Simulation summary

GAM gives Hf replacing Sc (site 1 of 2) in Sc8CuC4 (P-1, #2) (substituted fraction x = 1/16) a substitution energy of -0.24 eV.

MS-PBEl predicts that the Ba2CuO3(100) surface (Immm, #71) (9.4 Å thick) has a work function of 2.66 eV.

r²SCAN+SOC gives the NbRuRhAl(110) surface (P4mm, #99) (4.2 Å thick) (remark: doubtful: it includes the strain energy of another functional's geometry) a surface energy of 2.15 J/m².

PET-OMAD-S (machine-learned potential) predicts that In9GaPb2 (Pmmm, #47) (remark: doubtful: it relaxed to a cell whose proportions differ from the given one's by over 8%) has a volume of 25.9 Å³ per atom.

SCAN+rVV10 predicts that S replacing As in InAl2P2As (P63mc, #186) (substituted fraction x = 1/8) (remark: doubtful: it includes the strain energy of another functional's geometry) has a substitution energy of -0.26 eV.

rev-vdW-DF2 predicts that W replacing Nb in NbAl5 (C2/c, #15) (substituted fraction x = 1/6) (remark: doubtful: the average over energy may be far from the value at the Fermi level itself, and can even change the other way) has a density of states within about 0.4 eV of the Fermi level of 0.262 states/eV per atom.

HSE06 gives FeNb2Te3S3 (Cm, #8) a calculated band gap of 0.00 eV.

SOGGA predicts that Mo replacing Nb in WC-type NbN (P-6m2, #187) (x_Mo = 5.56%) has a density of states within about 0.4 eV of the Fermi level of 0.105 states/eV per atom.